Simulation summary

compound & case & functional & remark & excess energy of Bi on a substitutional site over the most favorable Bi configuration there [eV] & energy difference between the substitutional Bi–vacancy pair on Cu sites and the most stable state of Bi there [eV] \\
\hline
Bi hopping along the Cu/TiN coincidence interface (Cu(111) ∥ TiN(111), Ti-terminated) & near-coincidence 4:3 cell, rotated through 30°, TiN layer under -2.4% and -2.4% in-plane strain & PBEsol & the same calculation in r2SCAN missed its lab check; an idealized interface & 0.00 & 0.17 \\